Calculated properties

amorphous InGaZnO4, Ga atom (bonded to 4 O; 2.39 Å from the defect) at interstitial H (charge -1; as a hydroxyl; nearest metals Ga at 2.4 Å, Zn at 2.6 Å, In at 2.8 Å, Ga at 3.1 Å and Zn at 3.3 Å) by r2SCAN (remark: not checked against measurements; a learned potential made the glass; metals trap two of the electrons, and in HSE06 such forms are almost never as stable as charge +1; includes a lasting rearrangement of the glass; without the cell's charged background, about 0.2 eV higher per unit of positive charge; with the core hole its sign may differ) -> Ga 1s BE shift (initial state only) vs. mean Ga BE of the defect-free film 0.04 eV, initial-state contribution to the Ga 1s binding energy shift, referenced to the same atom with no defect present -0.20 eV
In-Ga-Zn oxide (amorphous, 2:2:1 metal atomic ratio), Ga atom (bonded to 4 O; 2.48 Å from the defect) at interstitial H (charge +1; as a hydroxyl; nearest metals Ga at 2.3 Å, Ga at 2.5 Å, Zn at 2.6 Å, In at 2.7 Å and Zn at 3.2 Å) by r2SCAN (remark: not checked against measurements; a learned potential made the glass; without the cell's charged background, about 0.2 eV higher per unit of positive charge; with the core hole its sign may differ) -> Ga 1s BE shift (initial state only) vs. mean Ga BE of the defect-free film -0.03 eV, initial-state contribution to the Ga 1s binding energy shift, referenced to the same atom with no defect present 0.38 eV
In-Ga-Zn oxide (amorphous, 1:3:2 metal atomic ratio), Ga atom (bonded to 4 O; 2.93 Å from the defect) at interstitial H (charge -1; as H on metal; nearest metals Ga at 1.6 Å, Zn at 2.0 Å, Ga at 2.6 Å, Ga at 2.9 Å and Ga at 3.0 Å) by r2SCAN (remark: not checked against measurements; a learned potential made the glass; usually not the lowest form at this charge; without the cell's charged background, about 0.2 eV higher per unit of positive charge; with the core hole its sign may differ) -> Ga 1s BE shift (initial state only) vs. mean Ga BE of the defect-free film 0.22 eV, initial-state contribution to the Ga 1s binding energy shift, referenced to the same atom with no defect present -0.18 eV
Ga2O3 in the amorphous phase, Ga atom (bonded to 5 O; to 4 O without the defect; 3.67 Å from the defect) at an O vacancy (charge 0; the missing O was bonded to 3 Ga; nearest metals Ga at 1.6 Å, Ga at 1.6 Å, Ga at 1.9 Å, Ga at 3.4 Å and Ga at 3.5 Å) by r2SCAN (remark: not checked against measurements; a learned potential made the glass; with the core hole its sign may differ) -> Ga 1s BE shift (initial state only) vs. mean Ga BE of the defect-free film -0.07 eV, initial-state contribution to the Ga 1s binding energy shift, referenced to the same atom with no defect present -0.08 eV
a-InGaO (In:Ga = 1:1), Ga atom (bonded to 5 O; 3.64 Å from the defect) at an O vacancy (charge +2; the missing O was bonded to 1 In and 2 Ga; nearest metals Ga at 2.3 Å, Ga at 2.3 Å, Ga at 2.6 Å, Ga at 2.8 Å and In at 3.1 Å) by r2SCAN (remark: not checked against measurements; a learned potential made the glass; without the cell's charged background, about 0.2 eV higher per unit of positive charge; with the core hole its sign may differ) -> Ga 1s BE shift (initial state only) vs. mean Ga BE of the defect-free film 0.15 eV, initial-state contribution to the Ga 1s binding energy shift, referenced to the same atom with no defect present 0.25 eV
a-InGaO (In:Ga = 3:1), Ga atom (bonded to 5 O; 3.97 Å from the defect) at an O vacancy (charge +2; the missing O was bonded to 1 In and 2 Ga; nearest metals Ga at 2.0 Å, Ga at 2.1 Å, In at 2.2 Å, Ga at 3.2 Å and In at 3.2 Å) by r2SCAN (remark: not checked against measurements; a learned potential made the glass; without the cell's charged background, about 0.2 eV higher per unit of positive charge; with the core hole its sign may differ) -> Ga 1s BE shift (initial state only) vs. mean Ga BE of the defect-free film -0.01 eV, initial-state contribution to the Ga 1s binding energy shift, referenced to the same atom with no defect present 0.20 eV
In-Ga-Zn oxide (amorphous, 2:1:1 metal atomic ratio), Ga atom (with a share of the trapped electrons; neighbours O at 1.85, 1.87 and 1.96 Å; nearest metal In at 2.74 Å; 3.33 Å from the defect) at interstitial H (charge -1; as a hydroxyl; nearest metals In at 2.5 Å, In at 2.7 Å, Zn at 2.7 Å, In at 2.8 Å and Ga at 3.0 Å) by r2SCAN (remark: not checked against measurements; a learned potential made the glass; metals trap two of the electrons, and in HSE06 such forms are almost never as stable as charge +1; includes a lasting rearrangement of the glass; without the cell's charged background, about 0.2 eV higher per unit of positive charge; with the core hole its sign may differ) -> Ga 1s BE shift (initial state only) vs. mean Ga BE of the defect-free film 0.32 eV, initial-state contribution to the Ga 1s binding energy shift, referenced to the same atom with no defect present 0.47 eV
In-Ga-Zn oxide (amorphous, 1:2:1 metal atomic ratio), Ga atom (bonded to 5 O; 3.52 Å from the defect) at interstitial H (charge +1; as a hydroxyl; nearest metals Ga at 2.5 Å, Ga at 2.5 Å, In at 2.6 Å, Ga at 2.9 Å and Ga at 3.3 Å) by r2SCAN (remark: not checked against measurements; a learned potential made the glass; without the cell's charged background, about 0.2 eV higher per unit of positive charge; with the core hole its sign may differ) -> Ga 1s BE shift (initial state only) vs. mean Ga BE of the defect-free film -0.10 eV, initial-state contribution to the Ga 1s binding energy shift, referenced to the same atom with no defect present 0.17 eV
In-Ga-Zn oxide (amorphous, 10:1:1 metal atomic ratio), Ga atom (bonded to 4 O; 3.46 Å from the defect) at interstitial H (charge -1; as a hydroxyl; nearest metals Ga at 2.4 Å, In at 2.4 Å, Zn at 2.6 Å, In at 2.8 Å and In at 3.1 Å) by r2SCAN (remark: not checked against measurements; a learned potential made the glass; metals trap two of the electrons, and in HSE06 such forms are almost never as stable as charge +1; includes a lasting rearrangement of the glass; without the cell's charged background, about 0.2 eV higher per unit of positive charge; with the core hole its sign may differ) -> Ga 1s BE shift (initial state only) vs. mean Ga BE of the defect-free film 0.09 eV, initial-state contribution to the Ga 1s binding energy shift, referenced to the same atom with no defect present -0.06 eV
a-GaZnO (Ga:Zn = 5:1), Ga atom (bonded to 4 O; 2.48 Å from the defect) at an O vacancy holding one H (charge +1; as H on metal; the missing O was bonded to 3 Ga; nearest metals Ga at 2.0 Å, Ga at 2.4 Å, Ga at 2.5 Å, Ga at 3.1 Å and Zn at 3.5 Å) by r2SCAN (remark: not checked against measurements; a learned potential made the glass; without the cell's charged background, about 0.2 eV higher per unit of positive charge; with the core hole its sign may differ) -> Ga 1s BE shift (initial state only) vs. mean Ga BE of the defect-free film 0.17 eV, initial-state contribution to the Ga 1s binding energy shift, referenced to the same atom with no defect present 0.04 eV